Relaxed structures from a DFT study of an O vacancy near the interface of Al2O3 on In-terminated InP(001)

They can include metastable forms and reference structures, such as a clean host or a free molecule. Learned potentials proposed many of the starting structures, and made any amorphous part.

A periodic cell (Al116H4In112O195P96, charge -2), relaxed in HSE06:
523
Lattice="11.8136 11.8136 0 -11.8136 11.8136 0 0.3338 0.4991 31.6408" pbc="T T T"
O -4.241 10.621 0.028
O 7.568 10.586 0.002
In -11.415 11.951 0.044
In -5.382 17.472 0.042
In -5.397 5.637 0.068
In 0.411 11.941 0.063
In -2.836 3.061 0.243
In -0.243 6.229 0.2
In -2.847 14.874 0.205
In 2.691 15.092 0.236
In -0.278 18.06 0.17
In 2.704 3.279 0.259
In -5.825 11.876 0.391
In 6.004 11.864 0.381
In -2.981 9.15 0.706
In 8.843 9.16 0.737
In -8.936 9.143 0.964
In 2.904 9.135 0.975
P 4.492 4.7 1.562
P 4.479 16.496 1.57
P -1.517 4.637 1.746
P 7.39 13.537 1.705
P -4.426 13.551 1.695
P -1.529 16.453 1.72
P 1.482 1.673 1.812
P -4.513 7.43 1.763
P 1.388 7.417 1.841
P 7.305 7.433 1.766
P -1.289 10.709 1.765
P 10.532 10.719 1.777
P 1.488 13.492 1.811
P 1.368 19.23 1.824
P -7.309 10.65 2.036
P 4.521 10.655 2.042
In -0.008 3.162 3.22
In 3.066 6.063 3.225
In -2.878 12.067 3.186
In 8.942 12.068 3.208
In -5.936 15.042 3.157
In -0.015 14.985 3.2
In 5.877 15.035 3.164
In 3.054 17.881 3.214
In -2.98 6.08 3.271
In -5.862 8.975 3.319
In 5.961 8.977 3.326
In -0.019 9.099 3.253
In -2.979 17.887 3.266
In -0.016 20.911 3.261
In -8.887 12.124 3.391
In 2.931 12.127 3.387
P -1.469 1.727 4.749
P -4.448 4.609 4.734
P 1.539 4.606 4.682
P -1.464 7.571 4.706
P -4.345 10.538 4.667
P 7.477 10.535 4.68
P -1.475 13.544 4.726
P -7.311 13.564 4.743
P 4.503 13.561 4.749
P -4.447 16.423 4.731
P 1.531 16.422 4.67
P -1.467 19.382 4.705
P -7.397 7.572 4.764
P 4.428 7.571 4.768
P -10.317 10.527 4.766
P 1.498 10.528 4.755
In 0.012 0.219 6.209
In -2.944 3.175 6.229
In 2.989 3.174 6.228
In -5.882 6.109 6.222
In 0.062 6.109 6.162
In 5.939 6.104 6.225
In -8.84 9.075 6.249
In -2.908 9.072 6.193
In 2.977 9.078 6.237
In 8.912 9.066 6.205
In -5.839 12.01 6.166
In 0.007 12.039 6.184
In 5.981 12.012 6.17
In -2.946 14.982 6.219
In 2.984 14.994 6.218
In 0.061 17.92 6.156
P -1.424 16.457 7.647
P 1.515 1.681 7.678
P 4.467 4.639 7.697
P -1.425 4.652 7.657
P -4.394 7.607 7.664
P 1.51 7.582 7.677
P 7.428 7.594 7.671
P 10.375 10.538 7.686
P -7.327 10.558 7.667
P -1.443 10.551 7.665
P 4.491 10.553 7.66
P -4.392 13.48 7.682
P 1.507 13.496 7.659
P 7.424 13.481 7.689
P 4.461 16.453 7.692
P 1.498 19.39 7.683
In -2.891 6.142 9.139
In 0.035 9.077 9.142
In 3.003 12.031 9.134
In 0.031 14.969 9.149
In -2.884 17.936 9.14
In 0.039 3.167 9.159
In 2.998 6.119 9.165
In -5.861 9.08 9.163
In 5.955 9.072 9.156
In -8.814 12.021 9.164
In -2.903 12.018 9.168
In 8.916 12.021 9.176
In -5.863 14.968 9.163
In 5.953 14.978 9.159
In 2.987 17.924 9.163
In 0.029 20.87 9.172
P -4.368 4.66 10.598
P 1.514 4.657 10.623
P -1.415 7.603 10.625
P 4.5 7.572 10.625
P 7.443 10.528 10.627
P -4.38 10.551 10.635
P 1.513 10.562 10.598
P -7.336 13.501 10.631
P -1.423 13.49 10.64
P 4.473 13.499 10.614
P 10.394 13.499 10.639
P -4.349 16.448 10.6
P 1.51 16.443 10.619
P 4.483 19.387 10.614
P 1.502 22.36 10.621
P -1.426 19.381 10.654
In 2.976 9.054 12.044
In -2.875 3.216 12.097
In 2.983 3.168 12.095
In 0.063 6.136 12.132
In 6.017 6.108 12.109
In -2.888 9.079 12.108
In 8.909 9.053 12.132
In 0.065 12.022 12.142
In -5.832 12.054 12.125
In 5.999 12.056 12.085
In -2.91 14.969 12.118
In 2.995 14.976 12.092
In 0.046 17.886 12.145
In 5.989 17.941 12.114
In 2.969 20.844 12.063
In 11.856 12.013 12.157
P 4.497 10.511 13.448
P 4.532 4.614 13.531
P -7.362 10.524 13.466
P 7.458 13.561 13.537
P 4.51 16.421 13.55
P 1.5 1.743 13.575
P -1.413 4.674 13.599
P -4.327 7.585 13.584
P 1.531 7.641 13.591
P 10.338 10.534 13.606
P -1.442 10.561 13.593
P 1.539 13.533 13.6
P -4.385 13.554 13.621
P -1.393 16.367 13.624
P -4.325 19.358 13.639
P 1.521 19.384 13.585
In -5.817 9.154 14.94
In -8.845 11.972 14.947
In 3.113 12.024 14.928
In 3.065 6.115 14.958
In 5.97 9.127 14.985
In 3.026 17.876 15.009
In -0.038 3.151 15.144
In -2.814 6.165 15.143
In -0.048 9.024 15.108
In -2.862 12.101 15.099
In 8.951 12.16 15.084
In 5.992 14.989 15.077
In -2.856 17.808 15.128
In 0.009 20.844 15.082
In -5.963 14.938 15.157
In 0.014 14.884 15.209
P 1.849 4.429 16.377
P 1.565 10.623 16.372
P 7.282 10.744 16.42
P 4.635 19.344 16.39
P 1.324 22.539 16.409
P 4.605 7.543 16.483
P -4.528 10.739 16.456
P -7.287 13.235 16.522
P 4.706 13.27 16.484
P 10.513 13.383 16.636
P -4.346 16.318 16.635
P 7.495 16.418 16.6
P 1.566 16.461 16.555
P -1.275 7.477 16.71
P -1.274 13.267 16.732
P -1.352 19.228 16.651
In 2.946 20.899 17.282
In -2.974 9.1 17.525
In 8.889 9.181 17.531
In 3.042 14.709 17.629
In 3.05 9.071 17.716
In -5.456 6.425 17.941
In -5.381 18.243 17.911
In -9.063 14.257 18.022
In 8.992 14.806 18.048
In -2.884 14.672 18.109
In 0.403 18.008 18.317
O 1.554 19.702 18.341
In 1.421 5.756 18.374
In 0.725 11.903 18.424
In -5.773 12.148 18.411
O 1.528 7.795 18.452
In 6.225 12.12 18.484
O -4.512 8.097 18.621
O 7.31 8.161 18.619
O 9.853 10.636 18.645
O 1.558 13.778 18.833
In 0.02 23.501 18.825
O -8.881 9.968 19.234
O -4.065 13.195 19.157
O 7.846 13.328 19.158
O -7.382 15.049 19.173
O 4.421 15.019 19.181
H -2.174 4.041 19.269
H -2.22 15.79 19.256
O -3.198 10.223 19.376
O 2.149 10.261 19.387
O 3.234 5.895 19.696
O 4.802 9.481 19.679
O 3.451 17.741 19.651
Al 1.541 20.751 19.732
O 7.326 10.687 19.824
O 4.405 12.264 19.819
O -7.538 12.475 19.773
O 0.663 16.459 19.842
Al 1.026 8.681 19.874
Al 6.522 9.131 19.889
Al -4.659 9.297 19.919
O -6.103 10.308 19.855
O -5.879 17.665 19.916
O 0.658 4.585 19.963
Al 4.544 4.748 19.956
O -0.623 9.286 20.002
Al 4.635 16.551 19.971
O 6.108 17.574 19.964
Al 1.122 2.855 20.192
Al 9.078 10.798 20.172
O -0.289 11.744 20.213
Al 1.092 14.773 20.211
Al 3.659 10.692 20.3
Al -7.784 10.809 20.311
O 0.107 21.516 20.262
Al -1.779 10.69 20.357
O -0.149 18.885 20.529
Al 4.331 13.94 20.718
Al -7.457 14.011 20.758
O 0.087 7.147 20.855
O -0.419 2.397 20.995
Al -3.879 13.22 20.957
Al 7.925 13.349 20.95
O -0.419 14.308 21.004
O 2.32 8.372 21.11
O 6.203 13.996 21.134
Al 3.132 18.543 21.117
O 2.339 20.057 21.135
Al 3.037 6.808 21.177
O -5.599 13.962 21.154
O 2.569 14.743 21.221
O -2.428 21.253 21.245
O 2.547 2.882 21.285
O 9.548 12.231 21.251
Al 0.389 17.421 21.286
Al 0.422 5.56 21.397
O -4.676 8.234 21.409
O 6.943 8.181 21.384
O -2.314 12.304 21.359
Al -0.804 20.368 21.371
Al 6.092 6.635 21.529
Al -5.617 6.697 21.506
Al -0.954 8.424 21.607
O -7.106 15.83 21.585
O 4.738 15.837 21.598
O -3.316 14.884 21.691
O 8.506 14.919 21.698
O -2.336 9.686 21.754
Al -0.481 12.644 21.822
O -8.674 10.627 21.957
O 3.077 10.684 22.034
Al -1.58 3.311 22.062
Al 11.257 12.717 22.088
Al -1.578 15.12 22.105
Al -5.129 15.451 22.116
Al 6.588 15.528 22.127
O 2.064 17.455 22.075
O 2.08 5.639 22.164
O 4.467 6.856 22.172
O -4.533 11.945 22.161
O 7.347 12.095 22.209
O 4.552 18.715 22.153
O -0.917 16.771 22.318
O -0.934 4.932 22.372
O -7.574 12.94 22.372
O 4.233 13.002 22.358
Al 8.389 8.538 22.531
O -4.908 17.217 22.509
Al 3.039 4.072 22.599
Al 2.103 9.283 22.639
O -10.643 12.672 22.642
O 1.191 12.751 22.584
Al 3.024 15.9 22.571
O 6.908 17.27 22.566
O -1.952 19.307 22.595
Al 2.119 21.046 22.585
O -2.046 7.432 22.666
O 0.291 9.164 22.695
Al -3.446 8.622 22.753
Al -5.89 12.875 22.808
Al 5.913 12.938 22.805
O 0.309 20.848 22.763
Al -2.894 11.492 23.017
Al -8.998 12.075 23.016
Al 2.803 12.175 23.019
Al 8.866 11.563 23.089
O 10.732 11.447 23.291
O -1.015 11.537 23.299
O -0.938 2.263 23.385
O -0.887 14.173 23.448
Al -1.604 6.053 23.647
O -5.353 14.488 23.576
O 6.455 14.53 23.579
Al -1.555 17.917 23.574
O 8.494 9.942 23.738
O 1.552 3.735 23.793
O 2.822 8.12 23.801
O 1.58 15.568 23.773
O 4.108 16.608 23.85
O 2.874 19.947 23.792
O 4.097 4.763 23.881
Al 3.8 18.414 23.938
Al 1.103 2.036 24.025
Al 3.737 6.569 23.966
O 7.563 7.686 23.979
O -3.356 10.005 23.963
Al -0.061 10.297 24.03
Al 0.973 13.898 23.961
Al -0.053 22.046 24.002
O -4.278 7.726 24.105
Al -4.572 6.013 24.245
O -3.047 12.93 24.164
O 8.757 12.95 24.231
Al -4.477 17.784 24.161
O 1.789 22.206 24.226
O 1.754 10.367 24.287
O -2.838 17 24.385
O -2.903 5.21 24.46
O -9.052 13.087 24.548
O 2.741 13.103 24.55
O -0.136 6.386 24.592
O -5.723 12.258 24.587
O 6.082 12.283 24.57
O -0.101 18.204 24.567
Al -4.54 13.557 24.799
Al 7.239 13.598 24.822
Al 1.123 5.114 24.886
O 5.194 6.826 24.928
Al 1.152 16.936 24.869
O 5.232 18.64 24.952
Al -1.578 13.446 25.079
Al 10.227 13.476 25.139
Al 8.169 8.94 25.228
Al 2.398 20.837 25.235
Al 2.375 9.006 25.265
O 0.197 1.477 25.423
O 2.562 5.953 25.4
Al -3.68 8.967 25.38
O -0.843 9.58 25.437
O 0.203 13.269 25.422
Al -6.79 16.55 25.392
Al 4.973 16.54 25.403
O -5.022 16.636 25.385
O 6.744 16.618 25.436
O 2.6 17.762 25.406
O -0.843 21.394 25.424
O 6.327 9.599 25.582
O -5.497 9.597 25.698
O -2.38 19.386 25.716
O -2.387 7.594 25.806
Al -0.44 19.6 25.846
Al -3.356 4.144 25.915
Al -0.46 7.798 25.903
Al -3.319 15.938 25.876
O -1.66 3.341 25.963
Al 5.991 11.281 26.023
O -1.653 15.129 25.966
Al -6.434 8.172 26.125
Al 5.383 8.183 26.054
Al -5.815 11.292 26.054
Al -8.163 13.335 26.07
Al 3.622 13.326 26.062
O -7.255 14.917 26.128
O 4.529 14.914 26.127
O -4.056 14.326 26.253
O 7.75 14.333 26.284
O 1.238 8.34 26.399
O -8.097 8.831 26.362
O 3.72 8.818 26.367
O 1.247 20.167 26.356
O 0.979 4.325 26.479
O -2.127 12.276 26.504
O 9.696 12.284 26.518
O 0.986 16.146 26.467
O -7.307 11.921 26.743
O 4.502 11.91 26.723
O 8.595 9.697 26.862
Al -1.551 10.528 26.915
Al 10.263 10.516 26.895
Al 0.693 1.038 27.03
O -3.21 9.706 26.982
Al 0.692 12.838 27.019
Al 2.601 5.146 27.13
O 4.492 5.436 27.062
Al 2.595 16.961 27.138
O 4.491 17.245 27.086
O -0.685 6.536 27.204
Al -0.456 15.422 27.241
Al -2.439 18.433 27.195
O -0.682 18.373 27.169
O 0.236 23.034 27.232
Al -0.468 3.629 27.261
Al -2.441 6.615 27.263
O -5.225 7.527 27.34
O 6.556 7.552 27.297
O 0.225 11.213 27.251
O 2.326 13.349 27.306
O -9.483 13.365 27.295
O -4.96 12.107 27.409
O 6.851 12.097 27.379
O -3.145 16.852 27.416
O -3.149 5.031 27.462
Al -3.44 13.079 27.592
Al 8.364 13.063 27.599
Al 2.611 8.163 27.773
Al 2.603 19.987 27.751
Al -7.029 15.567 27.879
Al 4.779 15.556 27.885
O -0.367 2.031 28.058
O 1.975 6.485 28.123
O -0.355 13.832 28.064
O 1.964 18.314 28.118
Al 5.563 6.398 28.31
Al 7.789 8.795 28.261
Al 5.571 18.188 28.331
O 3.041 3.885 28.368
Al -3.993 8.782 28.357
O -0.927 9.382 28.404
O 3.036 15.693 28.375
O -0.948 21.221 28.38
Al -6.499 12.334 28.514
Al 5.307 12.311 28.496
Al 0.308 17.963 28.534
O 4.225 19.534 28.521
Al 0.327 6.144 28.559
O 4.21 7.705 28.555
O -6.989 14.009 28.609
O 4.822 13.991 28.595
O -5.625 16.488 28.616
O 6.19 16.46 28.634
O -2.892 19.227 28.642
O -2.873 7.398 28.728
O -3.176 14.487 28.739
O -0.171 4.464 28.837
O 2.009 9.6 28.849
Al 0.401 10.42 28.787
O 8.676 14.47 28.754
O -0.171 16.277 28.813
O 1.993 21.42 28.833
Al 0.385 22.249 28.777
O 6.384 9.753 28.917
Al -8.808 13.85 28.933
Al 3.004 13.837 28.934
Al 7.91 16.035 28.933
Al -3.904 16.062 28.898
O -5.39 9.726 29
O 9.039 12.062 29.043
O -2.759 12.071 29.05
O -8.177 12.041 29.302
O 3.637 12.031 29.3
Al -1.332 13.068 29.404
Al 10.445 13.096 29.398
Al 5.254 8.624 29.646
Al -1.651 8.347 29.715
Al -6.568 8.609 29.663
Al -1.699 20.17 29.666
O -0.205 7.127 29.83
O 8.663 9.484 29.765
O -0.253 18.937 29.8
O -3.101 9.495 29.851
Al -8.802 10.586 29.943
Al -4.033 11.032 29.88
Al 7.765 11.018 29.854
O -0.128 11.754 29.886
O -0.15 23.587 29.87
O -5.76 7.061 30.015
O 6.093 7.092 29.988
Al 3.024 10.582 29.958
O -5.471 12.172 29.981
O 6.343 12.17 29.967
O 1.676 2.194 30.125
O 1.68 14.006 30.132
Al 0.488 3.498 30.194
Al 0.486 15.311 30.174
O -3.714 16.612 30.623
O -0.985 2.503 30.743
O -3.723 4.773 30.652
O -7.645 9.473 30.697
O 4.198 9.483 30.707
O -0.985 14.314 30.729
H -7.617 14.825 30.844
H 4.203 14.837 30.834
O 1.23 4.731 31.223
O 1.22 16.548 31.206
O -9.756 10.885 31.378
O 2.078 10.881 31.398
O -1.402 20.166 31.443
O -1.367 8.325 31.491
